Computed values

Task: estimate the PBEsol+DMFT result for a substitutional N impurity at the S site (site 1 of 3) in Pt₃VS₃Se₅ (space group Cm, #8) (with 11.1% nitrogen).
Answer: maximum dynamically screened moment of a d shell in the paramagnetic state 1.012 Bohr magnetons and maximum instantaneous local moment of a d shell 2.008 Bohr magnetons

Q: What does PBEsol+DMFT give for a (110)-oriented surface of manganese silver aluminum sulfide Mn₂Ag₂AlS₆ (space group C2/m, #12) (9.7 Å thick)?
A: The maximum dynamically screened moment of a d shell in the paramagnetic state is 3.631 Bohr magnetons and the maximum instantaneous local moment of a d shell is 3.787 Bohr magnetons.

Q: What does PBEsol+DMFT give for a neutral missing Sr atom (8-fold site) in strontium titanium oxide Sr₂Ti₂O₅ (space group P4/mmm, #123) (supercell size: 36 atoms)?
A: The maximum dynamically screened moment of a d shell in the paramagnetic state is 0.189 Bohr magnetons and the maximum instantaneous local moment of a d shell is 1.291 Bohr magnetons.

Q: What does PBEsol+DMFT give for a (101̄0) slab of Sc₂Co₃Al intermetallic (roughly 9 angstroms thick, using the ordered phase's crystallographic axes)?
A: The maximum dynamically screened moment of a d shell in the paramagnetic state is 0.635 Bohr magnetons, the maximum instantaneous local moment of a d shell is 1.468 Bohr magnetons and the mass enhancement m*/m is 1.517.

Q: What does PBEsol+DMFT give for Ru₃Rh₃Co intermetallic (space group R3m, #160)?
A: The maximum dynamically screened moment of a d shell in the paramagnetic state is 0.952 Bohr magnetons, the maximum instantaneous local moment of a d shell is 1.714 Bohr magnetons and the mass enhancement m*/m is 1.611.

Q: What does PBEsol+DMFT give for a (311)-oriented surface of RhCo₃ intermetallic (space group Pm3̄m, #221) (4.3 Å thick)?
A: The maximum dynamically screened moment of a d shell in the paramagnetic state is 1.376 Bohr magnetons, the maximum instantaneous local moment of a d shell is 1.820 Bohr magnetons and the mass enhancement m*/m is 2.918.

Task: estimate the PBEsol+DMFT result for a (101̄0)-oriented surface of WCo₄Al intermetallic (space group P3̄m1, #164) (8.0 Å thick).
Answer: maximum dynamically screened moment of a d shell in the paramagnetic state 0.760 Bohr magnetons, maximum instantaneous local moment of a d shell 1.604 Bohr magnetons and mass enhancement m*/m 1.839

Q: What does PBEsol+DMFT give for a substitutional Li impurity at the Cr site in TaCr₂ intermetallic (space group Fd3̄m, #227) (with 25% lithium)?
A: The maximum dynamically screened moment of a d shell in the paramagnetic state is 0.181 Bohr magnetons and the maximum instantaneous local moment of a d shell is 1.972 Bohr magnetons.

Q: What does PBEsol+DMFT give for CoPdPt₃Ni₄ intermetallic (space group Fmm2, #42)?
A: The maximum dynamically screened moment of a d shell in the paramagnetic state is 1.512 Bohr magnetons, the maximum instantaneous local moment of a d shell is 1.868 Bohr magnetons and the mass enhancement m*/m is 2.482.

Task: estimate the PBEsol+DMFT result for the (11-20) surface of CrTiSiN (space group R3m) (5.8 Å film).
Answer: maximum dynamically screened moment of a d shell in the paramagnetic state 3.780 Bohr magnetons and maximum instantaneous local moment of a d shell 3.965 Bohr magnetons

Task: estimate the PBEsol+DMFT result for low-temperature orthorhombic CuLa₂O₄.
Answer: maximum dynamically screened moment of a d shell in the paramagnetic state 0.791 Bohr magnetons and maximum instantaneous local moment of a d shell 0.918 Bohr magnetons

Q: What does PBEsol+DMFT give for the molybdenum lead oxide Mo₃PbO₈ (space group Immm, #71)?
A: The maximum dynamically screened moment of a d shell in the paramagnetic state is 0.839 Bohr magnetons, the maximum instantaneous local moment of a d shell is 1.772 Bohr magnetons and the mass enhancement m*/m is 2.225.